Computed values

cubic GaN (100) slab model (rock salt, Fm-3m, 8 cation layers, no substrate), 2×2 surface unit cell, area 36 Å², H<sub>2</sub>O adsorbed on both sides, 2 on each by LDA on r2SCAN+rVV10 geometries (remark: not checked against measurements; it may have no barrier to the lower form; only metastable) → energy with respect to bulk wurtzite (P63mc) and gas-phase H<sub>2</sub>O at 0 K 675.2 meV per cation
cubic AlN (100) slab model (rock salt, Fm-3m, 8 cation layers, no substrate), 2×2 surface unit cell, area 32 Å², H<sub>2</sub>O adsorbed on both sides, 3 on each by one-shot HSE06 on r2SCAN+rVV10 orbitals and geometries (remark: not checked against measurements; it may have no barrier to the lower form; only metastable) → energy with respect to bulk wurtzite (P63mc) and gas-phase H<sub>2</sub>O at 0 K 192.6 meV per cation